Calculated properties

the gas-phase reaction BiCl2(OEt) → BiCl2 + OEt was studied in PBE0-D3(BJ), where its d(Bi-O) to the leaving ligand in the reactant equals 2.026 Å, its total Wiberg-Mayer bond order to the leaving ligand equals 0.81, its relaxed force constant of the cleaved bond, before cleavage equals 297 N/m, its Bader fragment charge of the leaving ligand before dissociation equals -0.55 e and its vertical electronic dissociation energy (unrelaxed fragments) equals 284 kJ mol⁻¹.

the gas-phase reaction Bi(OH)3 → Bi(OH)2 + OH was studied in PBE0-D3(BJ), where its d(Bi-O) to the leaving ligand in the reactant equals 2.054 Å, its total Wiberg-Mayer bond order to the leaving ligand equals 0.76, its relaxed force constant of the cleaved bond, before cleavage equals 277 N/m, its Bader fragment charge of the leaving ligand before dissociation equals -0.61 e and its vertical electronic dissociation energy (unrelaxed fragments) equals 349 kJ mol⁻¹.

the gas-phase reaction Bi(OSiMe3)3 → Bi(OSiMe3)2 + OSiMe3 was studied in PBE0-D3(BJ), where its d(Bi-O) to the leaving ligand in the reactant equals 2.038 Å, its total Wiberg-Mayer bond order to the leaving ligand equals 0.73, its relaxed force constant of the cleaved bond, before cleavage equals 277 N/m, its Bader fragment charge of the leaving ligand before dissociation equals -0.62 e and its vertical electronic dissociation energy (unrelaxed fragments) equals 372 kJ mol⁻¹.